Within r²SCAN+rVV10, amorphous Ge26S74 (remark: a learned potential made the glass) is found to have a volumetric mass density of 2.50 g cm⁻³. Within r²SCAN, non-crystalline Si₂₅.₂Y₉.₈O₆₅ (remark: a learned potential made the glass) is found to have a formation energy E_f of -3.148 eV atom⁻¹. Within r²SCAN+rVV10, non-crystalline GePTe (atomic ratio Ge:P:Te = 39:5:56) (remark: a learned potential made the glass; this method failed its lab check; its conductivities tend to be low) is found to have a 600 K thermal conductivity by the Allen-Feldman (AF) method of 0.153 W/(m K). S on O's site in amorphous Al2O3 (mean over sites, Fermi level at the valence band's top, against orthorhombic S8 and O2 molecules) was studied in r²SCAN (remark: the same calculation in HSE06 failed its lab check; a learned potential made the glass), where its formation energy for q = +2 equals 2.92 eV, its formation energy for q = +1 equals 3.86 eV, its formation energy for q = 0 equals 4.43 eV and its formation energy for q = -1 equals 8.96 eV. Within r²SCAN+rVV10, non-crystalline La₁₁Nb₉.₆Zr₉.₆Bi₄.₁O₆₅.₈ (remark: a learned potential made the glass; this method failed its lab check; its conductivities tend to be low) is found to have a 600 K thermal conductivity by the Allen-Feldman (AF) method of 0.861 W/(m K). Within r²SCAN+rVV10, amorphous Si69Al16Ti15 oxide (remark: a learned potential made the glass) is found to have an optical relative permittivity ε_opt of 2.44 and a relative permittivity ε_r (static) of 5.27. amorphous Hf61Ta31Ba8 oxide was studied in r²SCAN+rVV10 (remark: a learned potential made the glass), where its harmonic phonon specific heat at 100 K equals 0.121 J/g·K, its harmonic phonon specific heat at 150 K equals 0.176 J/g·K, its harmonic phonon specific heat at 200 K equals 0.219 J/g·K, its harmonic phonon specific heat at 250 K equals 0.252 J/g·K, its harmonic phonon specific heat at room temperature equals 0.276 J/g·K and its harmonic phonon specific heat at 400 K equals 0.308 J/g·K. Within HSE06, interstitial K in amorphous La2Si2O7 (remark: this method failed its lab check; a learned potential made the glass; the carrier often lies away from the defect) is found to have a σ of ε(+1/0) − E_VBM over sites of 0.29 eV.